First-principles data

According to DFT-r2SCAN, Cu on the Ag site in Ag2ZnIn in I4/mmm (1 out of 16) has a ΔE_sub of 0.2 eV.

At the PET-OMat-S (machine-learned potential) level, a neutral Zr vacancy in ZrPt2Se4Te2 in P3m1 (36-atom supercell, referenced to the pure elements) (remark: doubtful: it includes the strain energy of another functional's geometry) shows a formation energy E_f of 4.3 eV.

At the BLYP level, the (110) surface of Nb4VRu in P4/mmm (11.2 Å film) (remark: doubtful: it includes the strain energy of another functional's geometry) shows a surface energy of 1.7 J/m².

According to DFT-r2SCAN, a HgZn2S3(11-20) slab in P3m1 (slab thickness = 3.9 Å) has an electron affinity (EA) of 3.8 eV.